Simulation summary

Calculations on HfTiI5Br [Amm2] (2 + 2 superlattice) with HSEsol (remark: doubtful) yield a largest local spin magnetic moment μ_spin of 1.048 μB.
With v2-sregTM, we obtain for Nb2Fe [I4/mmm] a net magnetization of 0.27 μB/atom.
In experiments on MgO (Fm-3m), the shear modulus is 132 GPa (periclase, 298 K, polycrystalline average), the Young's modulus is 332 GPa (Kodak Irtran 5), the C11 is 289 GPa (rock-salt), the C12 is 95.08 GPa (NaCl type, single crystal, 298 K, adiabatic), the C44 is 155 GPa and the Poisson's ratio is 0.18 (298 K). With PET-OMat-S (machine-learned potential), we obtain for magnesium oxide a G_VRH of 116.5 GPa, an E_VRH of 278.7 GPa, an elastic constant C11 of 271.5 GPa, an elastic constant C12 of 93.16 GPa, an elastic constant C44 of 139.4 GPa and a Hill-averaged Poisson ratio of 0.196.
With WC, we obtain for CoInMgPt [P4/mmm] (1/1 SL) a mean density of states in a window of roughly ±0.4 eV centred on E_F of 0.641 states/eV per atom.
Calculations on TiNbC [P3m1] (1 + 1 superlattice) with HSE06 yield a mean density of states in a window of roughly ±0.4 eV centred on E_F of 0.625 states/eV per atom.
With r2SCAN, we obtain for As2Cu2GeS2Si [R3m] (2/2 SL) a mean density of states in a window of roughly ±0.4 eV centred on E_F of 0.067 states/eV per atom.
Calculations on NbTlZn2 [P4/mmm] with vdW-DF-cx yield a volume per atom of 16.8 Å3/atom.
With PET-OMat-S (machine-learned potential), we obtain for BiNi4Sb2Sn [Pmm2] (2/2 SL) a volume per atom of 17.5 Å3/atom.